First-principles data

[LDA] InGa3AlSb5 (space group P1), neutral Sb vacancy (next to 1 Al and 3 Ga), 30-atom cell, from the pure elements (remark: doubtful: it includes the strain energy of another functional's geometry): formation enthalpy = 3.29 eV
[optB86b-vdW] hexagonal Cr1 Ir6 V1 (space group P-6m2): mean density of states in a window of roughly ±0.4 eV centred on E_F = 0.674 states/eV per atom
[HSE] monoclinic ordered Ga₀.₆₂₅Al₀.₃₇₅As₀.₂₅Sb₀.₇₅ (space group Pm), Ga_{Sb} (q = 0) (site 6 of 6), 32-atom cell, μ_i = μ_i(pure element) (remark: doubtful): formation enthalpy = 1.71 eV
[GGA-PBEsol] rhombohedral As1 Ge3 La8 Te4 (space group R-3m), Cl_{Te} (site 2 of 2), substitution level 1/8: mean density of states in a window of roughly ±0.4 eV centred on E_F = 0.313 states/eV per atom
[HSE] Ga3Al2P4Sb (space group Imm2), (010) surface, 4.0 Å film: computed minimum direct energy gap = 1.687 eV
[r²SCAN] orthorhombic ordered HfZr₀.₅Ti₀.₅N (space group Amm2), (010) surface plane, 7.5 Å thick film: electron work function = 3.57 eV
[HSE] tetragonal N4 V3 W3 (space group P4mm), (110) surface plane, 4.1 Å thick film: electron work function = 3.59 eV
[HSE] cubic Ba2 H6 Os1 (space group Fm-3m): volume per atom = 14.4 Å³ per atom
[r²SCAN] tetragonal La1 P1 Pt2 Sn1 (space group P4/nmm), (110) surface plane, 6.7 Å thick film: electron work function = 3.99 eV
[r²SCAN] In2Ga2Al3As7 (space group Cm), Mg substituting for Al (site 3 of 3), 1 in 9: computed maximum gap around the Fermi energy = 0.645 eV, computed E_gap (HOMO-LUMO) = 0.000 eV
[SevenNet-l3i5+D3(BJ) (machine-learned potential)] triclinic As2 O1 S2 (space group P1), Asᵢ (q = 0), 30-atom cell, μ_i = μ_i(pure element): formation enthalpy = 1.22 eV
[HISS+SOC] monoclinic ordered Rb₀.₂Na₀.₈I (space group C2/m), (100) surface plane, 13.4 Å thick film: ionization potential = 6.63 eV